## the gas-phase reaction Bi(NHtBu)3 → Bi(NHtBu)2 + NHtBu
PBE0-D3(BJ) results
r(Bi-N), leaving ligand, reactant geometry: 2.138 Å
total Mayer-Wiberg bond order to the leaving ligand: 0.84
relaxed force constant of the breaking bond: 209 N/m
net Bader charge on the leaving group in the reactant: -0.47 e
electronic bond dissociation energy without fragment relaxation: 243 kJ mol⁻¹

## gas-phase reaction BiH2(NHtBu) → BiH2 + NHtBu
PBE0-D3(BJ) results
r(Bi-N), leaving ligand, reactant geometry: 2.140 Å
total Mayer-Wiberg bond order to the leaving ligand: 0.89
relaxed force constant of the breaking bond: 207 N/m
net Bader charge on the leaving group in the reactant: -0.45 e
electronic bond dissociation energy without fragment relaxation: 209 kJ mol⁻¹